Simulation summary

1. gas-phase dissociative electron attachment e⁻ + ZrF(NMe2)2 → ZrF(NMe2)⁻ + NMe2: PBE0-D3(BJ)//ωB97X-D3(BJ) (remark: not checked against measurements) thermochemical threshold energy at 0 K 3.35 eV
2. amorphous phase of In-Ga-Zn-O with 2:3:1 cation stoichiometry, Zn atom (neighbours O at 1.85, 1.96 and 2.06 Å; nearest metal Zn at 2.57 Å; 1.89 Å from the defect) with the most spin in its sphere at an O vacancy (charge +1; the missing O was bonded to 1 In, 1 Ga and 2 Zn; nearest metals Zn at 1.9 Å, Zn at 1.9 Å, Ga at 2.0 Å, In at 2.4 Å and In at 3.3 Å): r2SCAN (remark: a learned potential made the glass; the structure isn't a minimum in HSE06; this form is never the stable one in HSE06) net s spin on the atom (in its PAW sphere) 0.059 electrons, net p spin on the atom (in its PAW sphere) 0.064 electrons, net d spin on the atom (in its PAW sphere) 0.007 electrons
3. substitution step from [Zr(OH)₄(H₂O)₂] + HF to [ZrF(OH)₃(H₂O)₂] + H₂O in water: DLPNO-CCSD(T)/CBS//B3LYP-D4 plus ωB97M-V/SMD solvation with no outer waters (remark: not checked against measurements, and ωB97M-V/SMD's mean absolute error on binding constants is 8.1 log units) log10 of the equilibrium constant at 25 °C 11.4
4. GaN (0001) face covered with adsorbed hydrogen, reaction GeH4(g) + H* → GeH3* + H2(g) (exchange with a surface group; the molecule's H atom bonds to the surface group's H atom, and the rest of the molecule stays on the surface) at a surface Ga atom, 0.75 ML H coverage, 1.05 nm² surface cell: r2SCAN+rVV10 (remark: not checked against measurements) activation barrier (from the adsorbed state) 1.44 eV, transition-state energy (relative to the separated reactants) 0.78 eV, reverse barrier (from the adsorbed products) 1.47 eV
5. the aqueous cleavage of the Si-H bond of Si(OSiH3)(SiH3)2-H (a cluster model of silicon's native oxide) by OH⁻, 3 further explicit waters, etchant at 1 mol/L, associative path: PBE0-D3(BJ)/SMD//B3LYP-D4 (remark: this method missed its lab check; the change with temperature is unreliable; rough, as its top isn't a saddle) log10 of the Eyring rate per bond in s⁻¹ (80 °C, 1 mol/L of etchant) 5.8
6. a-In-Zn-O (cation ratio In:Zn = 1:1), O atom (neighbours In at 2.02 Å (which has 4 O), In at 2.04 Å (5 O), In at 2.27 Å (6 O)), undefected host, quenched structure no. 2, broadening width 1 eV, energies corrected to reproduce the experimental peak in ZnO: r2SCAN with a full core hole (remark: not checked against measurements; a learned potential made the glass) peak cross-section of the O K-edge absorption (1st of 4 peaks) 0.81 Mb, peak cross-section of the O K-edge absorption (2nd of 4 peaks) 0.63 Mb, peak cross-section of the O K-edge absorption (3rd of 4 peaks) 0.72 Mb, peak cross-section of the O K-edge absorption (4th of 4 peaks) 0.39 Mb
7. single substitutional P impurity in the surface plane of Ti(0001): BEEF-vdW on rescaled rev-vdW-DF2 geometries (remark: the same calculation in rev-vdW-DF2 missed its lab check on pure metals; magnetic, but relaxed without spin) substitution energy (P taken from gaseous PH3 minus 3/2 H2, Ti returned to solid Ti) -2.94 eV, segregation energy (from the like site 4.5 Å deep, negative if this site is favored) -0.88 eV
8. N(CH₃)₃ loss from AlH₂(N(CH₃)₃)* to give AlH₂* + N(CH₃)₃* on molybdenum (110): RPBE//rev-vdW-DF2 (remark: this method puts whole depositions too far uphill) reaction energy (each species adsorbed separately) 0.77 eV
9. interstitial fluorine in amorphous gallium zinc oxide (Ga:Zn = 1:2), fluoride bridging three Zn atoms when the charge is -1, Zn–F bonds 2.04 Å, 2.07 Å and 2.23 Å long, EF at the conduction band bottom, F chemical potential taken from ½F₂: r2SCAN (remark: a learned potential made the glass; not checked against measurements; one site in one model) formation energy (charge -1) -3.52 eV
10. hydrogenated amorphous silicon carbonitride (a-SiCN:H, 39 at.% H, Si₃₆N₂₂C₂₈H₅₄ cell), reaction Si-N + H2S → Si-SH + H-N of one molecule with one Si-N bond, one scissile bond of 1.71 Å picked for a low-energy TS, attacked Si centre bearing 4 N, departing N bearing 1 H and 2 Si at 112° and 127° to the scissile bond: r2SCAN+rVV10 (remark: the glass is a bond-switching model; the attacked bond doesn't fully break; the product is barely a minimum) calculated gap of the cell at Γ (in the product) 3.85 eV
11. amorphous phase of In-Ga-Zn-O with 1:3:2 cation stoichiometry, Ga atom (bonded to 5 O at 1.81 to 2.04 Å), quenched structure 7, no defects: LAK on r2SCAN geometries (remark: such values missed their lab check; a learned potential made the glass) quadrupole coupling C_Q of ⁷¹Ga -15.4 MHz
12. a-Ga-Zn-O (cation ratio Ga:Zn = 1:1), Ga atom (bonded to 4 O at 1.83 to 1.87 Å) (the lower in coupling of 2 such), quenched structure 1, no defects: r2SCAN with semicore states (remark: such values missed their lab check; a learned potential made the glass) quadrupole coupling C_Q of ⁷¹Ga -16.1 MHz
13. Q³ α-cristobalite SiO₂(101) surface (4.9 SiOH nm⁻²), band of the Si-O stretch of OH bonded to Si (mixed with the bend of OH bonded to Si; motion of the slab's own bonds; 5 modes per cell) at the reacting site before the step O-H* + Hf(OMe)4 → O-Hf(OMe)3* + MeOH, slab model with a cell area of 1.6 nm²: r2SCAN+rVV10 mean length of the stretching bonds 1.630 Å, Cartesian force constant between the bond's two atoms (along the bond) 26.3 eV/Å², share of the named motion in the band 51 %
14. (2×1)-reconstructed Ge(100) surface with each dimer atom capped by a single Cl, etch step (*Ge)2(*GeCl)GeCl + HF(g) → (*Ge)2GeClF + *GeHCl (HF breaking the Ge-Ge dimer bond), lateral cell size: 1.28 nm²: HSE06-D3(BJ)//r2SCAN+rVV10 with a ωB97M-V cluster correction (remark: r2SCAN+rVV10 missed its lab check on barriers) activation barrier (from the adsorbed state) 1.57 eV, transition-state energy (relative to the separated reactants) 1.38 eV, reverse barrier 1.07 eV, overall barrier (largest rise from any state to a later one) 1.57 eV
15. amorphous In-Ga-Zn oxide (In:Ga:Zn = 1:4:1), Ga atom (with a share of the trapped electrons; neighbours O at 1.91, 1.98, 2.00 and 2.13 Å; nearest metal Ga at 2.67 Å; 1.66 Å from the defect) at an O vacancy (charge 0; the missing O was bonded to 1 In and 2 Ga; nearest metals Ga at 1.3 Å, Ga at 1.7 Å, In at 2.5 Å, Ga at 3.1 Å and Ga at 3.4 Å): HSE06 ΔSCF on r2SCAN geometries (remark: not checked against measurements; a learned potential made the glass) core-level Ga 2p binding-energy shift (relative to its element's mean in the defect-free film) -0.25 eV
16. the gas-phase dissociative electron attachment e⁻ + LaBr → La + Br⁻: PBE0-D3(BJ)//ωB97X-D3(BJ) (remark: not checked against measurements; includes a large, rough spin-orbit shift; a ground state's spin is unsure; an atom's spin-orbit lowering may be too small) thermochemical threshold energy at 0 K 1.20 eV
17. dissociative (e,2e) reaction of gas-phase CH yielding C⁺ and atomic H: B2GP-PLYP-D3(BJ)//ωB97X-D3(BJ) (remark: not checked against measurements) thermochemical threshold energy at 0 K 14.68 eV
18. low-density a-InGaZnO₄ (ρ = 5.24 g/cm³), In atom (bonded to 5 O; 3.73 Å from the defect) at an O vacancy holding one H (charge +1; as H on metal; the missing O was bonded to 2 Ga and 1 Zn; nearest metals Ga at 1.8 Å, Ga at 2.1 Å, Zn at 2.7 Å, In at 3.6 Å and In at 3.9 Å): r2SCAN (remark: not checked against measurements; a learned potential made the glass; without the cell's charged background, about 0.2 eV higher per unit of positive charge; with the core hole its sign may differ) initial-state In 1s binding-energy shift (relative to its element's mean in the defect-free film) 0.27 eV, initial-state In 1s binding-energy shift (relative to the same atom without the defect) -0.06 eV
19. clean InAs (110) facet, reaction Sn (adatom) + In (top layer) → Sn (top layer) + In (adatom) (an adatom's exchange into the top layer), 1.57 nm² simulation cell: HSE06-D3(BJ)//r2SCAN+rVV10 (remark: not checked against measurements) activation barrier 0.82 eV, reverse barrier 1.32 eV
20. β-N₄Si₃ [P6₃/m], C–B complex (C_N–B_Si), charge -1, spin 1/2, on the N site with 3 Si at a mean 1.73 Å, about Cs symmetry, nucleus: N with 3 Si at 1.72 to 1.74 Å, 2.92 Å from the atom with the most spin, mean of 2 alike: HSE06 isotropic ¹⁴N hyperfine coupling a 2.75 MHz, axial ¹⁴N hyperfine coupling b (A∥ = a + 2b) 0.77 MHz, quadrupole coupling eQVzz/h of ¹⁴N -2.34 MHz, field-gradient asymmetry η 0.12, net spin on the atom (in its Voronoi cell) 0.012 electrons, net s spin on the atom (in its PAW sphere) 0.001 electrons
21. Rh [Fm3̄m], free-standing 0.44 nm diameter [110] nanowire, 3 atoms/cell: PBEsol on rescaled r2SCAN geometries (remark: this method missed its lab check on elements' work functions; the relaxation wasn't fully converged) work function 4.50 eV
22. wurtzite AlN [P63mc], interstitial N, charge 0, spin 1/2, about Cs symmetry: r2SCAN on HSE06 geometries net spin on all the Al atoms 0.06 electrons, net spin on all the N atoms 0.94 electrons
23. the gas-phase dissociative electron attachment e⁻ + GaH3(py) → GaH3⁻ + pyridine, py: pyridine: r2SCAN-D4//ωB97X-D3(BJ) (remark: not checked against measurements) thermochemical threshold energy at 0 K 0.56 eV
24. scission of surface-bound CHCHC into surface-bound CHC and CH on Co(0001): r2SCAN+rVV10//rev-vdW-DF2 (remark: not checked against measurements) reaction energy (each species adsorbed separately) -0.01 eV